Calculated properties

crystal	space group	system	method	result	measured
monoclinic AlGaSSe2	Cm, monoclinic	Cm order with 57% unlike pairs	r2SCAN	theoretical energy band gap 2.1 eV	-
15R-ZnS	R3m, rhombohedral	+2.25% shear strain between [1-100] and [11-20]	r2SCAN	CBM effective mass 0.20 m_e	unstrained ZnS (hexagonal (C6v)): electron mass 0.28 m_e (single crystal)
orthorhombic YAuSnS3	Cmcm, orthorhombic	-	r2SCAN	heat of formation -1.2 eV/atom	-
orthorhombic Cd3FeGe2O8	Pmc21, orthorhombic	-	PBE+U	max. atomic spin moment ms 3.760 Bohr magnetons	-
triclinic C18H12N6NiS4	P-1, triclinic	at 2 GPa	r²SCAN+D3(BJ)	a 7.054 Å; b-axis length 8.603 Å; cell parameter along the c axis 8.993 Å; mass per unit volume 1.820 g/cm3; mean nearest-neighbor separation 1.207 Å; minimum distance from C to its nearest neighbors 1.077 Å	-
rhombohedral Pb2CdSnTe4	R3m, rhombohedral	-	r2SCAN	volume 32 Å³/atom	-
monoclinic Sb3Al2N3P2	Cm, monoclinic	-	r2SCAN	theoretical lowest direct bandgap 0.538 eV	-
cubic Pd7Al	Fm-3m, cubic	-	HSE06	theoretical energy band gap 0.0 eV	-